{"compound": "Al2NiO8Pt", "space_group": "#47", "method": "PBEsol", "mean density of states in a window of roughly ±0.4 eV centred on EF [states/eV per atom]": 0.540}
{"compound": "InS2Sb3Te4", "space_group": "#1", "system": "ultrathin sheet, 2-layer slab", "method": "optB86b-vdW", "computed energy gap [eV]": 0.35}
{"compound": "BiMnO5V", "space_group": "#1", "system": "Ag replacing Mn (Ag(Mn)), site fraction 1/4", "method": "PBEsol", "total spin magnetic moment of the cell [μB]": 4, "maximum atom-resolved spin moment [μB]": 3.974}
{"compound": "MoCoGa", "space_group": "F-43m", "method": "r²SCAN+rVV10", "computed gap between the highest occupied and lowest unoccupied levels [eV]": 0.070}
{"compound": "ZrSnSe4", "space_group": "Cmc21", "system": "sheet, 2 layers", "method": "r²SCAN+D3(BJ)", "average nearest-neighbour interatomic distance [Å]": 2.557, "vertical height h between the lowest and highest atoms [Å]": 14.83, "average layer-to-layer distance [Å]": 7.724}
{"compound": "BiLuO2", "space_group": "#166", "system": "(11-20) face, 3.4 Å thick", "method": "HSEsol", "remark": "doubtful: this k-mesh is coarse for a metal", "E_vac − E_CBM [eV]": 3.63}
{"compound": "BaMgO2", "space_group": "Pnma", "system": "(010) surface, 8.7 Å film", "method": "r²SCAN", "ionization potential [eV]": 3.80}
{"compound": "Al2NbTa2W3", "space_group": "#5", "method": "PBEsol", "mean atomic volume [Å³ per atom]": 16.1}
{"compound": "ordered Pd5Zn0.25Cd0.75", "space_group": "#139", "method": "PBEsol", "mean density of states in a window of roughly ±0.4 eV centred on EF [states/eV per atom]": 1.215, "energy of mixing ΔE_mix (reference states: Pd5Zn and Pd5Cd, both in space group P4/mmm) [meV/atom]": 9.806}
{"compound": "CoFe6", "space_group": "#166", "system": "(0001) face, 5.7 Å thick", "method": "PBEsol+SOC", "mean density of states in a window of roughly ±0.2 eV centred on EF [states/eV per atom]": 1.074, "maximum atom-resolved spin moment [μB]": 2.849, "maximum absolute site-resolved orbital moment m_orb [μB]": 0.077}
{"compound": "ordered PbS0.2Te0.8", "space_group": "#12", "system": "(010) face, 4.5 Å thick", "method": "HSE06", "ionization potential [eV]": 4.87}
{"compound": "Pd2Au2Cu", "space_group": "C2/m", "system": "(110) surface, 7.1 Å film", "method": "PBEsol", "WF [eV]": 4.98}
{"compound": "AgAl3Ga4", "space_group": "#2", "system": "neutral Ga vacancy (VGa) (12-fold site), supercell of 32 atoms", "method": "MS1", "mean density of states in a window of roughly ±0.4 eV centred on EF [states/eV per atom]": 0.387}
{"compound": "CuF8MgSr", "space_group": "#8", "method": "r²SCAN", "maximum atom-resolved spin moment [μB]": 0.718, "50th-percentile optical transition energy [eV]": 1.175}
{"compound": "Co4Nb3Si4Ti", "space_group": "#6", "method": "PBEsol", "mean density of states in a window of roughly ±0.4 eV centred on EF [states/eV per atom]": 0.595, "energy of mixing ΔE_mix (reference states: NbCoSi and TiCoSi, both in space group R-3m) [meV/atom]": -4.495}
{"compound": "ordered Ba0.5Sr0.5In2P2", "space_group": "#10", "method": "PBEsol", "transverse wave speed cT in a polycrystalline solid [km/s]": 2.594, "Debye temperature (elastic) [K]": 287.1}
{"compound": "Cs3F7Ge", "space_group": "#127", "system": "neutral Cs vacancy (VCs) (10-fold site), supercell of 44 atoms", "method": "r²SCAN", "total spin magnetic moment of the cell [μB]": 1, "maximum atom-resolved spin moment [μB]": 0.295}
{"compound": "ordered KIn0.5Ga0.5S2", "space_group": "#7", "method": "r²SCAN", "ΔHf [eV/atom]": -1.15}
{"compound": "Al3As2BGa2Sb4", "space_group": "#8", "method": "B3LYP", "remark": "doubtful: it includes the strain energy of another functional's geometry", "energy of mixing ΔE_mix (reference states: Ga2Al3BAs6 and Ga2Al3BSb6, both in space group Cm) [meV/atom]": 29.44}
{"compound": "PPdTi", "system": "film, in (001) orientation,, approximately 11 Å thick, indexed in the ordered unit cell, with Hf on the outermost Ti sites", "method": "HSE06", "computed energy gap [eV]": 0.00}
{"compound": "ordered Ba0.5Sr1.5Cu", "space_group": "#12", "system": "(110) face, 12.5 Å thick", "method": "vdW-DF2", "remark": "doubtful: it includes the strain energy of another functional's geometry", "specific surface energy [J m⁻²]": 0.43}
{"compound": "BaO2Y2", "space_group": "#139", "system": "(100) face, 7.9 Å thick", "method": "HSE06", "mean density of states in a window of roughly ±0.2 eV centred on EF [states/eV per atom]": 0.620}
{"compound": "cadmium metastannate (CdSnO3)", "space_group": "#11", "system": "(010) face, 11.4 Å thick", "method": "SCAN", "ionization potential [eV]": 5.98}
{"compound": "Co2P2Ti", "space_group": "#164", "system": "(11-20) face, 3.6 Å thick", "method": "BEEF-vdW", "remark": "doubtful: the result may owe much to the strain of another method's geometry", "net magnetization [μ_B/atom]": 0.54}